Simulation summary

1. a-InGaZnO$_{4}$ at a low density of 5.53 g/cm³, Zn atom (neighbours O at 1.98, 2.03, 2.05 and 2.09 Å; H at 1.78 Å; nearest metal Zn at 2.85 Å; 1.78 Å from the defect) at interstitial H (charge 0; as H on metal; nearest metals Zn at 1.8 Å, In at 2.2 Å, In at 3.0 Å, Zn at 3.1 Å and Zn at 3.3 Å): HSE06 on r2SCAN geometries (remark: a learned potential made the glass; the structure isn't a minimum in HSE06; this form is never the stable one in HSE06) net s spin on the atom (in its PAW sphere) -0.009 electrons, net p spin on the atom (in its PAW sphere) 0.000 electrons, net d spin on the atom (in its PAW sphere) 0.043 electrons